Crystal	Symmetry	Case	Theory	Remark	Result
ferroelectric LiO₃Ta	-	O-site Se	r2SCAN with HSE06 band edges	-	zero-phonon line (ZPL) for hole capture at q = 0 2.77 eV; lattice relaxation energy for hole capture by the 0 charge state 1.04 eV; average phonon energy ⟨ħω⟩ for hole trapping at a defect of charge 0 55 meV; lower limit of the Huang-Rhys parameter for hole capture at q = 0 18.9; classical NMP hole-capture barrier (initial charge state 0) 0.71 eV; full width at half maximum of the emission band at 300 K for hole capture at charge 0 0.64 eV
2H-MoTe₂	P6₃/mmc	Te-site I	r2SCAN+rVV10 with HSE06 band edges	this method missed its lab check on levels	zero-phonon line (ZPL) for hole capture at q = 0 1.01 eV; lattice relaxation energy for hole capture by the 0 charge state 0.18 eV; average phonon energy ⟨ħω⟩ for hole trapping at a defect of charge 0 19 meV; lower limit of the Huang-Rhys parameter for hole capture at q = 0 9.4; classical NMP hole-capture barrier (initial charge state 0) 0.95 eV; full width at half maximum of the emission band at 300 K for hole capture at charge 0 0.23 eV
normal spinel Al₂MgO₄	-	Mg-site Rh	r2SCAN with HSE06 band edges	-	ZPL energy for electron capture by the +1 charge state 4.69 eV; Franck–Condon shift for electron capture at charge +1 1.29 eV; average phonon energy for electron capture in charge state +1 77 meV; HR factor S, lower limit (e⁻ capture, charge state +1) 16.6; classical ΔE_b for nonradiative electron capture at charge +1 2.25 eV; FWHM at 300 K of the luminescence from electron capture by a centre of charge +1 0.78 eV
zinc-blende SZn	-	Zn-site Ir	DD-RSH-CAM	-	ZPL energy for electron capture by the +1 charge state 2.92 eV; Franck–Condon shift for electron capture at charge +1 0.43 eV; average phonon energy for electron capture in charge state +1 40 meV; HR factor S, lower limit (e⁻ capture, charge state +1) 10.8; classical ΔE_b for nonradiative electron capture at charge +1 3.58 eV; emission peak energy for radiative electron capture in charge state +1 2.49 eV
CuAu-I Ga₀.₅Al₀.₅As	-	Ga-site Re, an ordered alloy	r2SCAN with HSE06 band edges	-	ZPL energy for electron capture by the +1 charge state 1.23 eV; Franck–Condon shift for electron capture at charge +1 0.10 eV; FWHM at 300 K of the luminescence from electron capture by a centre of charge +1 0.17 eV
A-La₂O₃	-	La-site Pt	r2SCAN with HSE06 band edges	-	ZPL energy for electron capture by the +1 charge state 3.38 eV; Franck–Condon shift for electron capture at charge +1 2.60 eV; average phonon energy for electron capture in charge state +1 34 meV; classical ΔE_b for nonradiative electron capture at charge +1 0.06 eV
cubic ordered In₀.₇₅Al₀.₂₅As	P4̄3m	Al-site Li, an ordered alloy	DD-RSH-CAM	not converged with the cell's size	ZPL energy for electron capture by the -1 charge state 0.94 eV; Franck–Condon shift for electron capture at charge -1 0.35 eV; average phonon energy for electron capture in charge state -1 24 meV; HR factor S, lower limit (e⁻ capture, charge state -1) 14.3; classical ΔE_b for nonradiative electron capture at charge -1 0.26 eV; emission peak energy for radiative electron capture in charge state -1 0.60 eV
wurtzite InN	P6₃mc	In-site Pt	HSE06	an unsure finite-size correction; a charge may not be stable; a lower state may be missing; this method missed its lab check on levels	ZPL energy for electron capture by the +3 charge state 0.47 eV; Franck–Condon shift for electron capture at charge +3 0.40 eV; average phonon energy for electron capture in charge state +3 61 meV; HR factor S, lower limit (e⁻ capture, charge state +3) 6.6; classical ΔE_b for nonradiative electron capture at charge +3 0.00 eV